r²SCAN, with a whole hole predicts that ClH₄N [#129] has a N K-edge XANES first-peak cross section (full core hole) of 7.456 Mb, a N K-edge first-peak energy with a full core hole of 405.8 eV, a position of the first maximum in the first derivative of the full-core-hole N K-edge XAS spectrum of 405.3 eV and a photon energy of the most intense N 1s NEXAFS resonance with a full core hole of 405.8 eV.